We ran DFT (PBEsol) on ordered Ga1.5Al1.5N2P [Cm, No. 8] (-3.6% biaxial (001) strain at constant perpendicular cell length) and found that its mean nearest-neighbour distance is 1.951 angstrom, its shortest Al nearest-neighbour distance is 1.851 angstrom and its longest Al–X distance (X = first-shell neighbor) is 1.940 angstrom.
When NbAgLi2O4 [P-6m2, No. 187] is calculated with DFT (PBEsol), the average volume per atom is 12.7 A^3/atom.
When a 2D form of zirconium(IV) telluride (ZrTe2) is calculated with DFT-LDA, the near-Fermi-level density of states (DOS, window half-width ≈ 0.2 eV) is 0.341 states/eV per atom.
When InAg2Mg [Fm-3m, No. 225] (in the unit cell of LiAg2In) is calculated with DFT (PBEsol) (remark: without LO-TO splitting), the highest-frequency Γ mode without LO–TO splitting is 234 cm⁻¹.